{"compound": "GaAl2InBAs5", "space_group": "No. 8", "system": "under biaxial strain of +2% in the (001) plane", "method": "DFT (PBEsol)", "V/N [Å^3/atom]": 22}